DFT results

Task: estimate the r2SCAN meta-GGA result for a neutral O monovacancy (V_O) in tetragonal nickel titanium oxide (Ni2TiO4) [P4122, #91].
Answer: change of the net moment by a vacancy 0.00 μB

Task: estimate the r2SCAN meta-GGA result for a neutral Fe monovacancy (V_Fe) in tetragonal Fe-Al compound FeAl5 [I4/mcm, #140].
Answer: change of the net moment by a vacancy 2.13 μB

Task: estimate the r2SCAN meta-GGA result for a neutral Se monovacancy (V_Se) in tetragonal silver zinc gallium selenide (AgZn2GaSe4) [I-42m, #121].
Answer: change of the net moment by a vacancy 0.00 μB

Q: What does r2SCAN meta-GGA give for a neutral C monovacancy (V_C) in rhombohedral lutetium niobium carbide (LuNbC2) [R-3m, #166]?
A: The change of the net moment by a vacancy is 0.00 μB.